CdSb2 (100) (Pna21, orthorhombic), film 11.3 angstroms in thickness by r2SCAN meta-GGA → ionization energy 4.58 eV
ordered GaSe0.5S0.5 (100) (Pmn21, orthorhombic), film 9.3 angstroms in thickness by PBEsol+D3(BJ) → ionization energy 5.23 eV